Calculated properties

rhombohedral Ni2Co3Fe2 (space group R3m); PET-OMat-S (machine-learned potential); lowest zone-center optical phonon frequency (negative if imaginary) 50.85 cm^-1
monoclinic ZnRb2AsH (space group P21/m); PET-OMat-S (machine-learned potential); lowest zone-center optical phonon frequency (negative if imaginary) 41.82 cm^-1
rhombohedral GaHf2N (space group R3m); PBEsol; lowest zone-center optical phonon frequency (negative if imaginary) 106.0 cm^-1
LaGa3Al (space group I4mm); PET-OMAD-S (machine-learned potential) (remark: doubtful: it relaxed to a cell whose proportions differ from the given one's by over 8%); lowest zone-center optical phonon frequency (negative if imaginary) 36.94 cm^-1